Calculated properties

With HSE06, we obtain for Ge on Al's site next to Y on Al's site in wurtzite AlN [P63mc] (charge 0, spin 1/2, about C1 symmetry, nucleus: Ge with 4 N at 1.91 to 1.96 Å, part of the defect and with the most spin) (remark: this charge is never the stable one; the isotropic part lacks core polarization) a ⁷³Ge hyperfine principal value A_1 (ordered by increasing magnitude) of -250 MHz, a germanium-73 hyperfine tensor eigenvalue with the middle absolute value of -250 MHz and a germanium-73 hyperfine interaction along the principal axis of strongest coupling of -282 MHz. Calculations on Ga on Ge's site next to S on Ge's site in diamond-cubic Ge [Fd-3m] (at the measured lattice, charge 0, spin 1/2, about C3v symmetry, nucleus: Ge with 4 Ge at 2.45 Å, 6.11 Å from the atom with the most spin, mean of 6 alike) with HSE06 (remark: the cell is far too small for this state; sensitive to the k-mesh; the isotropic part lacks core polarization) yield a ⁷³Ge hyperfine principal value A_1 (ordered by increasing magnitude) of -17.3 MHz, a germanium-73 hyperfine tensor eigenvalue with the middle absolute value of -17.5 MHz and a germanium-73 hyperfine interaction along the principal axis of strongest coupling of -18.7 MHz. With HSE06, we obtain for a Hg-for-Ge substitution in rutile germanium dioxide [P4_2/mnm] (charge +1, spin 1/2, about D2h symmetry, nucleus: Ge with 6 O at 1.86 to 1.94 Å, 3.49 Å from the atom with the most spin, mean of 4 alike) (remark: the isotropic part lacks core polarization) a ⁷³Ge hyperfine principal value A_1 (ordered by increasing magnitude) of 0.44 MHz, a germanium-73 hyperfine tensor eigenvalue with the middle absolute value of 0.61 MHz and a germanium-73 hyperfine interaction along the principal axis of strongest coupling of 0.62 MHz.